{"compound": "BaBPO5 (barium borophosphate)", "space_group": "P3_121", "method": "r2SCAN", "frequency of the most intense Raman mode [1/cm]": 1100, "percent area of the most intense Raman band": 15, "scattering efficiency of the strongest Raman-active phonon [×10⁻⁹ per cm per sr]": 18, "Raman scattering efficiency dS/dΩ summed over all modes [×10⁻⁹ per cm per sr]": 120, "average high-frequency dielectric constant ε∞": 2.76}